First-principles data

When Al10Ga2SiAs5Sb6 (Cm, monoclinic) (far configuration) is calculated with DFT-r2SCAN, the shortest Si···Si pair distance d_min is 7.320 Å.
When Ga6Al2P2SiSb5 (P1) (close pair) is calculated with DFT-r2SCAN, the shortest Si···Si pair distance d_min is 4.043 Å.
When La8SiSb5Bi2 (I-42d, tetragonal) (far configuration) is calculated with DFT-r2SCAN, the shortest Si···Si pair distance d_min is 8.021 Å.
We ran DFT-r2SCAN on Al21Si2P10As9 (P1, triclinic) (intermediate pair configuration) and found that its shortest Si···Si pair distance d_min is 5.651 Å.
When Au3Pd9La6Si2Sb10 (P2, monoclinic) (far configuration) is calculated with DFT-r2SCAN, the shortest Si···Si pair distance d_min is 6.405 Å.
When Al16P10SiAs5 (P1, triclinic) (intermediate pair configuration) is calculated with DFT-r2SCAN, the shortest Si···Si pair distance d_min is 6.697 Å.
We ran DFT-r2SCAN on Al15Ga6Si2P19 (P1, triclinic) (far configuration) and found that its shortest Si···Si pair distance d_min is 6.785 Å.